Relaxed structures from a DFT study of the gas-phase protolysis Pt(MeCp)(CH3)2Cl + HCl → Pt(MeCp)(CH3)Cl2 + CH4

They can include metastable forms and fragments. Learned potentials proposed many of the starting structures.

A free molecule (7 C, 2 Cl, 10 H and 1 Pt atoms, singlet), relaxed in ωB97X-D3(BJ):
20
pbc="F F F"
Pt -0.865 -0.254 0.031
C -1.966 -1.276 -1.369
H -3.006 -0.943 -1.295
H -1.559 -1.044 -2.362
H -1.892 -2.349 -1.145
C 1.272 2.336 0.645
H 2.249 2.675 0.267
H 1.174 2.636 1.697
H 0.481 2.837 0.064
C 1.145 0.855 0.498
C 1.114 0.14 -0.782
H 1.273 0.597 -1.758
C 1.002 -1.259 -0.51
H 0.988 -2.06 -1.249
C 0.773 -1.403 0.892
H 0.606 -2.338 1.425
C 0.932 -0.089 1.506
H 0.813 0.127 2.568
Cl -2.005 1.634 -0.655
Cl -2.528 -0.822 1.532

The reactants' complex (8 C, 2 Cl, 14 H and 1 Pt atoms, singlet), relaxed in ωB97X-D3(BJ):
25
pbc="F F F"
Pt 0.609 -0.228 -0.411
C 1.263 -0.157 -2.357
H 0.637 0.53 -2.944
H 1.236 -1.159 -2.803
H 2.303 0.2 -2.347
C -1.011 -1.176 -1.236
H -1.628 -1.547 -0.404
H -0.688 -2.026 -1.849
H -1.587 -0.47 -1.852
C -2.081 0.722 1.357
H -2.493 1.523 1.991
H -2.213 -0.238 1.875
H -2.659 0.699 0.422
C -0.631 0.98 1.087
C 0.467 0.472 1.805
H 0.407 -0.22 2.644
C 1.69 1.019 1.241
H 2.699 0.8 1.589
C 1.346 1.854 0.169
H 2.036 2.4 -0.473
C -0.091 1.763 -0.015
H -0.682 2.341 -0.726
Cl 1.643 -2.308 -0.203
Cl -0.759 -2.949 2.169
H 0.187 -2.823 1.272

An intermediate (8 C, 2 Cl, 14 H and 1 Pt atoms, singlet), relaxed in ωB97X-D3(BJ):
25
pbc="F F F"
Pt 0.365 -0.649 0.109
C 0.802 -0.209 -1.858
H -0.062 0.373 -2.21
H 0.917 -1.152 -2.403
H 1.746 0.351 -1.879
C -1.299 -2.347 -0.629
H -1.103 -2.786 0.356
H -0.742 -2.87 -1.412
H -2.382 -2.366 -0.823
C 0.273 2.592 -0.333
H 0.154 3.549 0.199
H -0.593 2.447 -1.002
H 1.205 2.63 -0.913
C 0.296 1.481 0.663
C -0.843 0.832 1.213
H -1.867 1.021 0.872
C -0.411 -0.106 2.255
H -1.075 -0.725 2.858
C 0.974 -0.135 2.259
H 1.614 -0.798 2.841
C 1.445 0.767 1.19
H 2.49 0.988 0.971
Cl 1.86 -2.399 -0.105
Cl -2.511 0.713 -1.444
H -1.25 -1.203 -0.774
